DD-r2SCAN run on monoclinic HfO₂, C_O-La_Hf, 3-fold Hf-coordinated O site, mean distance 2.08 Å, total magnetic moment 2 μB for q = +1 and 1 μB for q = 0, metastable configuration for q = 0 (remark: it has rearranged away from the named sites; one charge is never the lowest (negative U)) finished: (0/+) defect level above the top of the valence band = 3.57 eV, (0/+) defect level below the bottom of the conduction band = 3.01 eV
r2SCAN molecular dynamics run on α-cristobalite SiO2(101) with 4.9 F per nm², recoil ejection of SiF from the surface, kick 50° from the outward normal at a random open azimuth to the group SiF as a whole, which has 3 Si-O bonds to the surface and whose Si lies 1.45 Å below the highest atom, 1.63 nm² cell at 0 K, one trajectory after a recoil of 29.55 eV finished: backward pull on the SiF unit 90.76 fs into the trajectory = 0.32 eV/Å